| crystal | symmetry | theory | result |
|---|---|---|---|
| C15H15NSe2 | P-1 | r2SCAN+rVV10 | number of 2p electrons per carbon atom in filled states 2.9; occupied C 2p band center relative to the valence band maximum -5.21 eV; number of 1s electrons per hydrogen atom in filled states 0.7; occupied H 1s band center relative to the valence band maximum -6.04 eV; number of 2p electrons per nitrogen atom in filled states 3.6; occupied N 2p band center relative to the valence band maximum -4.04 eV |
| Sc2(SeO3)2(SeO4) | P21/c | r2SCAN | number of 3d electrons per scandium atom in filled states 1.1; occupied Sc 3d band center relative to the valence band maximum -3.05 eV; number of 4p electrons per selenium atom in filled states 1.8; occupied Se 4p band center relative to the valence band maximum -4.85 eV; number of 2p electrons per oxygen atom in filled states 4.9; occupied O 2p band center relative to the valence band maximum -2.47 eV |
| Al5Si | P-62m | r2SCAN | number of 3p electrons per aluminum atom in filled states 2.0; aluminum 3p band centre (filled states only, Fermi level at zero) -4.82 eV; number of 3p electrons per silicon atom in filled states 2.6; silicon 3p band centre (filled states only, Fermi level at zero) -4.44 eV |
| orthorhombic AlGa2Ti2 | Cmc21 | r2SCAN | number of 3d electrons per titanium atom in filled states 3.0; titanium 3d band centre (filled states only, Fermi level at zero) -1.54 eV; number of 4s electrons per gallium atom in filled states 1.1; gallium 4s band centre (filled states only, Fermi level at zero) -6.75 eV; number of 4p electrons per gallium atom in filled states 2.4; gallium 4p band centre (filled states only, Fermi level at zero) -3.30 eV |
| ScMgPtAg | F-43m | r2SCAN | number of 3d electrons per scandium atom in filled states 1.9; scandium 3d band centre (filled states only, Fermi level at zero) -2.41 eV; number of 5d electrons per platinum atom in filled states 9.2; platinum 5d band centre (filled states only, Fermi level at zero) -3.39 eV; number of 4d electrons per silver atom in filled states 9.8; silver 4d band centre (filled states only, Fermi level at zero) -5.56 eV |
| tetragonal lanthanum oxytelluride | I4/mmm | r2SCAN | number of 5s electrons per tellurium atom in filled states 1.7; occupied Te 5s band center relative to the valence band maximum -9.89 eV; number of 5p electrons per tellurium atom in filled states 4.7; occupied Te 5p band center relative to the valence band maximum -1.40 eV |
| tetragonal Al2Ni9Cr | P4/mmm | r2SCAN | number of 3d electrons per chromium atom in filled states 5.1; chromium 3d band centre (filled states only, Fermi level at zero) -2.59 eV; number of 3d electrons per nickel atom in filled states 8.8; nickel 3d band centre (filled states only, Fermi level at zero) -2.12 eV; number of 3p electrons per aluminum atom in filled states 2.4; aluminum 3p band centre (filled states only, Fermi level at zero) -4.40 eV |
| tetragonal VZrGe | I4/mmm | r2SCAN | number of 4p electrons per germanium atom in filled states 3.2; germanium 4p band centre (filled states only, Fermi level at zero) -2.95 eV |